PBEsol on HSE06 geometries predicts that F at the O position adjacent to a missing Zn atom in zinc monoxide (ZnO) (charge 0, spin 1/2, about C1 symmetry, nucleus: Zn with 4 O at 1.93 to 2.01 Å, 2.01 Å from the atom with the most spin) (remark: the isotropic part lacks core polarization) has an isotropic ⁶⁷Zn hyperfine coupling a of -12.7 MHz and an axial ⁶⁷Zn hyperfine coupling b (A∥ = a + 2b) of 2.46 MHz. DD-PBE0 on HSE06 geometries predicts that Al at the Ga position adjacent to interstitial F in indium gallium zinc oxide (InGaZnO4) (P2/m) (Ga and Zn ordered in rows, charge +2, spin 3/2, about C1 symmetry, nucleus: Zn with 4 O at 1.94 to 2.00 Å, 4.23 Å from the atom with the most spin) (remark: the isotropic part lacks core polarization) has an isotropic ⁶⁷Zn hyperfine coupling a of -7.67 MHz and an axial ⁶⁷Zn hyperfine coupling b (A∥ = a + 2b) of 0.42 MHz. PBEsol on HSE06 geometries gives Zn on Si's site in diamond cubic Si (Fd-3m) (charge 0, spin 1, about C3v symmetry, nucleus: Zn with 4 Si at 2.34 to 2.45 Å, part of the defect and with the most spin) (remark: the ground state is unsure; sensitive to the k-mesh; the isotropic part lacks core polarization) an isotropic ⁶⁷Zn hyperfine coupling a of -4.49 MHz and an axial ⁶⁷Zn hyperfine coupling b (A∥ = a + 2b) of -3.58 MHz.